DFT results

| formula | system | theory | remark | result |
|---|---|---|---|---|
| bare Ge(100), with buckled dimers (p(2×2)) | N atom (bonded to 2 H and N) of intact adsorbed N2H4, coverage 0.78 per nm² | r2SCAN+rVV10 | - | r(N-H) 1.02 Å; N–N bond length 1.45 Å; height above the topmost non-hydrogen atom of the adsorbate-free surface 1.4 Å |
| amorphous HfO2 with 6.7 OH groups/nm² | N atom (in a molecule with no bond to the surface; bonded to H and 2 C) of intact adsorbed pyrrole, 0.84 nm⁻² coverage | r2SCAN+rVV10 | one small patch, and a learned potential made the glass | r(N-H) 1.01 Å; minimum N–C bond length 1.36 Å; max. N-C bond distance 1.37 Å; height above the topmost non-hydrogen atom of the adsorbate-free surface -0.3 Å |
| (0001) face of beta-Si3N4 bearing 6.0 OH and 6.0 NH species per square nanometre | N atom (in C16H40N4Ta, which has no bond to the surface; bonded to H, 2 C and Ta; donating an H bond to O) of reacted Ta(NtBu)(NEt2)3 (turned into C16H40N4Ta (with H from the slab, with no bond to the surface)), 0.67 nm⁻² coverage | r2SCAN+rVV10 | the surface is metastable, as it has a lower form; other products may be lower | r(N-H) 1.07 Å; r(N-C) 1.49 Å; r(N-Ta) 2.17 Å; H···O distance of the donated hydrogen bond 1.55 Å; height above the topmost non-hydrogen atom of the adsorbate-free surface 2.2 Å |
| α-cristobalite SiO2(101) with 4.9 single silanols per nm² | N atom (in a molecule with no bond to the surface; bonded to H, N and C; accepting an H bond from O, donating an H bond to O) of intact adsorbed MeNHNH2, coverage 0.61 per nm² | r2SCAN+rVV10 | - | r(N-H) 1.02 Å; N–N bond length 1.43 Å; r(N-C) 1.46 Å; hydrogen-bond distance to the H of the donor O–H group 1.69 Å; H···O distance of the donated hydrogen bond 2.05 Å; height above the topmost non-hydrogen atom of the adsorbate-free surface 1.2 Å |
| clean MgO(100) surface | N atom (bonded to H, C and Si, and to Mg of the surface; one of 2 alike) of intact adsorbed SiH2(NHtBu)2, 0.71 nm⁻² coverage | r2SCAN+rVV10 | - | r(N-H) 1.02 Å; r(N-C) 1.49 Å; r(N-Si) 1.79 Å; N–Mg bond length to the surface 2.39 Å; height above the topmost non-hydrogen atom of the adsorbate-free surface 2.4 Å |
| GaN(10-10), with one F on each top Ga and one H on each top N | N atom (in C8H25HfN4; bonded to H, 2 C and Hf; donating an H bond to N) of reacted Hf(NMe2)4 (turned into C8H25HfN4 (with H from the slab, on F)), 1.01 nm⁻² coverage | r2SCAN+rVV10 | other products may be lower | r(N-H) 1.03 Å; minimum N–C bond length 1.47 Å; max. N-C bond distance 1.48 Å; r(N-Hf) 2.43 Å; H···N distance of the donated hydrogen bond 2.06 Å; height above the topmost non-hydrogen atom of the adsorbate-free surface 1.3 Å |
| bare Si(100) p(2×2) surface with tilted dimers | N atom (bonded to 2 H and C, and to Si of the surface) of intact adsorbed EtNH2, 0.85 nm⁻² coverage | r2SCAN+rVV10 | - | r(N-H) 1.02 Å; r(N-C) 1.49 Å; N–Si bond length to the surface 1.93 Å; height above the topmost non-hydrogen atom of the adsorbate-free surface 1.3 Å |